First-principles data

MnCrTi2 in Fm-3m by MACE-MPA-0 (machine-learned potential) (remark: without LO-TO splitting) → highest zone-center phonon 219 cm-1
GeCo in Pm-3m by SevenNet-0 (machine-learned potential) (remark: without LO-TO splitting) → highest zone-center phonon 132 cm-1
ordered Mg0.75Zn0.25O in R-3m, +1% uniaxial strain along [11-20], other dimensions held by GGA-PBE (remark: without LO-TO splitting) → highest zone-center phonon 622 cm-1
Cr2Ga in I4/mmm by GGA-PBEsol (remark: without LO-TO splitting) → highest zone-center phonon 368 cm-1
RhNiAl2 in P4/mmm, -2.4% biaxial strain in the (001) plane by PET-OMat-S (machine-learned potential) (remark: without LO-TO splitting) → highest zone-center phonon 371 cm-1
ordered AlAs0.75Sb0.25 in R3m, at 2 GPa by SevenNet-0 (machine-learned potential) (remark: without LO-TO splitting) → highest zone-center phonon 346 cm-1
ordered W0.5Mo0.5S0.5Te1.5 in P3m1 by rVV10 (remark: without LO-TO splitting) → highest zone-center phonon 375 cm-1
CdZrO3 in Pm-3m by GGA-PBEsol (remark: without LO-TO splitting) → highest zone-center phonon 618 cm-1